Calculated properties

hcp Pd in P63/mmc, (10-10) surface, 4.7 Å film by GGA-PBEsol => surface formation energy 1.61 J m-2 [lab value: Pd (fcc, Fm-3m): mean surface energy 2.1 J/m²]
MoSi2-type Ti₂Zn(001) in No. 139, d_slab = 5.4 Å by GGA-PBE (remark: doubtful: it includes the strain energy of another functional's geometry) => surface formation energy 2.45 J m-2
Ca6Ge2SO in Fm-3m by LDA => calculated energy band gap 0.00 eV
Ti₄NbRu₅ in No. 83, hafnium-on-titanium substitution (Hf_Ti), site fraction 1/12 by GGA-PBEsol => unit-cell edge length a 6.877 Å, length of lattice vector c 3.080 Å, average distance from the dopant site to its 8 nearest neighbors 2.698 Å, per-atom volume change ΔV/V0 1.144 %
Heusler NbRu₂Al(110), d_slab = 8.7 Å by r²SCAN => average nearest-neighbor distance 2.590 Å, film thickness (nucleus to nucleus) 6.683 Å, min. internuclear distance 2.533 Å
HfS₂ in No. 194, two-dimensional structure, 1-layer-thick film by r²SCAN => calculated energy band gap 1.40 eV [lab value: bulk HfS2 (P-3m1): band gap 1.96 eV]
WMo3N4 in P-6m2, O substituting for N (next to 3 Mo and 3 W), 25% O by GGA-PBEsol => DOS within ~0.4 eV of EF 0.480 states/eV per atom
Al₂B₃N₅ in No. 8, neutral nitrogen-site vacancy (V_N) (site 1 of 5), 30-atom supercell, referenced to the pure elements by PET-OMat-S (machine-learned potential) => ΔEf 4.32 eV